PBEsol on HSE06 geometries predicts that an osmium-on-titanium substitution (OsTi) in rutile (titanium(IV) oxide) (charge +3, spin 1/2, about D2h symmetry, nucleus: Ti with 6 O at 1.91 to 2.09 Å, 3.64 Å from the atom with the most spin, mean of 4 alike) (remark: not checked against measurements; the sign means little, as η is near 1) has a CQ(⁴⁷Ti) of -20.6 MHz.